Calculated properties

According to TM, the (11-20) face of TiPtGa [P63/mmc] (4.4 Å slab) has an electronic density of states near the Fermi level (within about 0.2 eV) of 0.943 states/eV per atom. According to PBEsol, the (001) face of Sc4FeTe [C2/c] (5.1 Å slab) has an electronic density of states near the Fermi level (within about 0.2 eV) of 1.243 states/eV per atom. According to HSE06, Pt5Al [P-62m] has an electronic density of states near the Fermi level (within about 0.2 eV) of 0.654 states/eV per atom. According to MS-PBEl, the (110) surface of MgCu2In [Fm-3m] (11.1 Å film) has an electronic density of states near the Fermi level (within about 0.2 eV) of 0.291 states/eV per atom. According to r²SCAN+rVV10, the (110) surface of WMo2Cr [P4mm] (4.3 Å film) has an electronic density of states near the Fermi level (within about 0.2 eV) of 1.128 states/eV per atom. According to r2SCAN, the (100) surface of Co4PtNi8 [C2/m] (7.8 Å film) has an electronic density of states near the Fermi level (within about 0.2 eV) of 0.938 states/eV per atom, a spin polarization around the Fermi energy of -72.40 % and a largest on-site spin moment of 2.175 μ_B. At the PBEsol level, the (10-10) face of SrMg2Ag2Sn2 [R-3m] (5.4 Å slab) shows an electronic density of states near the Fermi level (within about 0.2 eV) of 0.352 states/eV per atom. According to PBEsol, rutile vanadium(IV) oxide [P42/mnm] has an electronic density of states near the Fermi level (within about 0.2 eV) of 0.503 states/eV per atom, a spin polarization around the Fermi energy of 83.15 % and a largest on-site spin moment of 0.801 μ_B. At the PBEsol level, the (100) face of MgLa2Y [C2/m] (10.5 Å slab) (remark: doubtful) shows an electronic density of states near the Fermi level (within about 0.2 eV) of 1.401 states/eV per atom. At the HSE06 level, the (100) face of Mg6RhAg [I4/mmm] (4.6 Å slab) shows an electronic density of states near the Fermi level (within about 0.2 eV) of 0.541 states/eV per atom. At the r²SCAN+SOC level, the (11-20) surface of ZrAuGa [P-6m2] (4.3 Å film) shows an electronic density of states near the Fermi level (within about 0.2 eV) of 1.122 states/eV per atom. According to LDA, Co4ZnGa3 [R-3m] has an electronic density of states near the Fermi level (within about 0.2 eV) of 0.348 states/eV per atom. At the PBEsol level, Ti4NiZn [P4/mmm] shows an electronic density of states near the Fermi level (within about 0.2 eV) of 0.822 states/eV per atom. According to HSE06, the (100) face of Zr3GaO [Cmcm] (3.5 Å slab) has an electronic density of states near the Fermi level (within about 0.2 eV) of 0.839 states/eV per atom. At the r2SCAN level, the (10-10) face of IrRh2NiAl4 [R-3m] (4.8 Å slab) shows an electronic density of states near the Fermi level (within about 0.2 eV) of 0.473 states/eV per atom. At the HSE06 level, the (001) face of Zr2MoSi6 [C222] (6.7 Å slab) shows an electronic density of states near the Fermi level (within about 0.2 eV) of 0.400 states/eV per atom. According to HSEsol, the (110) face of MnCo2Ga3 [P4/mmm] (5.9 Å slab) (remark: doubtful: the run may have ended in a false, metastable or unconverged electronic or spin state) has an electronic density of states near the Fermi level (within about 0.2 eV) of 0.282 states/eV per atom and a spin polarization around the Fermi energy of -2.90 %. At the r2SCAN level, Sn3Te2S2 [C2/m] shows an electronic density of states near the Fermi level (within about 0.2 eV) of 0.367 states/eV per atom. At the PBEsol level, TiNiSi2 [P4/nmm] shows an electronic density of states near the Fermi level (within about 0.2 eV) of 0.709 states/eV per atom, a Voigt–Reuss–Hill shear modulus of 99.24 GPa, an E_Hill of 243.6 GPa, an elastic constant C11 of 268.0 GPa, an elastic constant C12 of 116.7 GPa and an elastic constant C13 of 91.55 GPa. According to LDA, the (10-10) surface of Mg6MnGa2 [P-62m] (20.8 Å film) (remark: not the ground state) has an electronic density of states near the Fermi level (within about 0.2 eV) of 0.679 states/eV per atom, a spin polarization around the Fermi energy of -44.76 % and a largest on-site spin moment of 3.408 μ_B. At the SG4 level, the (101) face of Mg2La3Ag [P4/mmm] (11.0 Å slab) shows an electronic density of states near the Fermi level (within about 0.2 eV) of 1.099 states/eV per atom. At the PBEsol level, the (100) face of dichromium boride [I4/mcm] (7.6 Å slab) shows an electronic density of states near the Fermi level (within about 0.2 eV) of 0.927 states/eV per atom, a spin polarization around the Fermi energy of 9.27 % and a largest on-site spin moment of 1.289 μ_B. At the r2SCAN level, the (10-11) face of Fe2Sb3 [R-3c] (5.2 Å slab) shows an electronic density of states near the Fermi level (within about 0.2 eV) of 0.652 states/eV per atom, a spin polarization around the Fermi energy of -21.50 % and a largest on-site spin moment of 2.787 μ_B. According to PBEsol, the (010) face of ScTiGe4 [Amm2] (9.3 Å slab) has an electronic density of states near the Fermi level (within about 0.2 eV) of 0.663 states/eV per atom.